Computed values

| compound | space group | case | theory | remark | limiting barrier from silicon by HSE06 [eV] | barrier for holes from silicon by HSE06 at the most stable face [eV] |
|---|---|---|---|---|---|---|
| Sr4BiO7 | P21 | (001) surface | band alignment (HSE06, as a correction to r2SCAN+rVV10) | about 0.9 eV more on a face of like energy | -0.63 | -0.63 |